First-principles data

α-Al2O3, interstitial Ni atom, spin magnetic moments of 1 and 0 μB in charge states +1 and 0, respectively / DD-r2SCAN / donor level (0/+) above E_v 7.91 eV / donor level (0/+) below E_c 2.24 eV
bare β-Ga2O3(010), ordered monolayer of the alcohol C4H10O (R-OH → RO* + H*, R = butyl, H* on a surface anion), 4.37 molecules per nm², 3 per cell / rev-vdW-DF2 (remark: not checked against measurements; the uncoated surface has a lower, rebuilt form; includes a rearrangement of the surface) / grafting energy per molecule from the vapour onto the ungrafted surface (favourable when negative) -2.05 eV / grafting energy per unit area from the vapour onto the ungrafted surface (negative = favourable) -8.9 eV/nm²